{"formula": "hexagonal La2O3", "sg": "P-3m1", "case": "interstitial O next to interstitial O, charge -1, spin 1/2, about C1 symmetry, nucleus: La with 8 O at 2.34 to 2.87 Å, 2.71 Å from the atom with the most spin", "xc": "HSE06 hybrid DFT", "remark": "this charge is never the stable one", "∫(ρ↑ − ρ↓) dV over the atom's Voronoi cell [electrons]": -0.005, "integrated d spin density inside the atomic PAW sphere [electrons]": -0.004}
{"formula": "TiB2", "sg": "P6/mmm, no. 191", "case": "Mn replacing Ti", "xc": "RPBE on r2SCAN geometries", "local magnetic moment on Mn [μB]": 2.67}